1. Al1 Ni2 Y1 (space group P4/mmm): mBEEF average DOS within approximately ±0.2 eV of the Fermi level 0.580 states/eV per atom, average Fermi velocity 4.805 10⁵ m/s